| Formula | Space group | Case | Functional | Al self-force constant (same in all directions) [eV/Å²] |
|---|---|---|---|---|
| zinc blende InAs | F-43m, No. 216 | aluminum in an interstitial position (Al(i)), charge +3 | HSE06 hybrid DFT | 6.4 |